Calculated properties

dhcp Cu, (0001) facet, 10.3-Å-thick slab by LDA (VWN) → density of states within about 0.2 eV of the Fermi energy 0.328 states/eV per atom
trigonal LaAl2Pb2 (space group No. 164), (10-11) facet, 10.9-Å-thick slab by PBE → density of states within about 0.2 eV of the Fermi energy 0.568 states/eV per atom
monoclinic TaWSe4 (space group No. 12), free-standing 2D crystal, layer count 2 by rVV10 → density of states within about 0.2 eV of the Fermi energy 0.560 states/eV per atom
orthorhombic Nb2WCN2 (space group No. 38), (010) facet, 17.7-Å-thick slab by PBE → density of states within about 0.2 eV of the Fermi energy 0.292 states/eV per atom